At the r2SCAN with HSE06 band edges + a polaron self-interaction correction level, a H dopant on an O site (H_{O}) in rhombohedral LN (space group R3c, no. 161) (remark: this method missed its lab check on levels) shows an E_ZPL (hole capture, initial charge 0) of 4.19 eV, a reorganisation energy λ for hole capture by a centre of charge 0 of 0.88 eV, a mean phonon energy ħω for hole capture at q = 0 of 86 meV, a lower bound on the Huang–Rhys factor S for hole capture in charge state 0 of 10.2, a classical energy barrier for hole capture by multiphonon emission at charge 0 of 3.10 eV and a photoluminescence linewidth at 300 K for recombination of a valence-band hole with the defect in charge state 0 of 0.67 eV.
At the HSE level, an O interstitial (O_{i}) in ordered Ga0.125Al0.875N (space group Cm, no. 8) (alloy with ordered site occupancies) (remark: a lower state may be missing; this method missed its lab check on levels) shows a ZPL energy for electron capture by the +1 charge state of 4.18 eV, a lattice relaxation energy for electron capture by the +1 charge state of 1.33 eV, an average vibrational quantum for electron capture by a centre of charge +1 of 80 meV, a classical activation energy for non-radiative electron capture by a centre of charge +1 of 1.53 eV, a free-to-bound emission peak (radiative electron capture, initial q = +1) of 2.85 eV and a luminescence band width at 300 K for capture of an electron by the defect with charge +1 of 0.80 eV.
According to DD-RSH-CAM, a Ti dopant on a Si site (Ti_{Si}) in sinoite (disilicon dinitride oxide) (remark: this method missed its lab check on levels) has an E_ZPL (hole capture, initial charge -1) of 5.01 eV, a reorganisation energy λ for hole capture by a centre of charge -1 of 1.07 eV, a mean phonon energy ħω for hole capture at q = -1 of 108 meV, a lower bound on the Huang–Rhys factor S for hole capture in charge state -1 of 10.0, a classical energy barrier for hole capture by multiphonon emission at charge -1 of 3.61 eV and a luminescence peak if a centre of charge -1 captures a hole radiatively of 3.94 eV.
According to DD-RSH-CAM, a Rh dopant on a Ga site (Rh_{Ga}) in gallium(III) nitride (GaN) has a ZPL energy for electron capture by the +1 charge state of 2.00 eV, a lattice relaxation energy for electron capture by the +1 charge state of 0.68 eV, an average vibrational quantum for electron capture by a centre of charge +1 of 79 meV, a lower bound to the Huang-Rhys S factor for electron capture at a centre in charge state +1 of 8.6, a classical activation energy for non-radiative electron capture by a centre of charge +1 of 0.64 eV and a free-to-bound emission peak (radiative electron capture, initial q = +1) of 1.32 eV.